Task: estimate the vdW-DF3-opt1 result for orthorhombic Ca₂CdAsBi (Cmc2₁) (remark: doubtful: the gap is so narrow that the bands may be inverted).
Answer: hole mass (harmonic mean over directions) 0.163 m_e